Pb6HgSTe6 (R3m) was studied in PBEsol, where its softest optical mode frequency at q = 0 (negative if unstable) equals 18.11 cm^-1.
RbLiWO₄ (#82) (-3.6% axial strain in the [001] direction) was studied in PET-OMAD-S (machine-learned potential), where its softest optical mode frequency at q = 0 (negative if unstable) equals 80.45 cm^-1.
NiAs-type TiS ((101̄0)-plane biaxial strain: -2.4%, cell clamped out of plane) was studied in HSE06, where its softest optical mode frequency at q = 0 (negative if unstable) equals 280.3 cm^-1.
Within PBEsol, SrLa2AlO (P4/mmm) is found to have a softest optical mode frequency at q = 0 (negative if unstable) of 73.18 cm^-1, a phonon-induced electrical resistivity parallel to the basal plane at 300 K of 30.00 micro-ohm cm, a c-axis ρ_e-ph at 300 K of 38.89 micro-ohm cm, a λ_e-ph of 0.297 and an electron mean free path (EMFP) at 300 K of 7.201 nm.